DFT results

Within HSE06+BSE, rhombohedral RbHS (space group R3m) (with the lattice vectors of CsHS) is found to have a binding energy of the lowest direct exciton of 0.901 eV, an energy of the lowest bright exciton of 2.981 eV and a refractive index at 589 nm with excitons of 1.907.

Within HSEsol, hexagonal RbBaP (space group P6₃/mmc) is found to have a volume of 31.4 Å³/atom.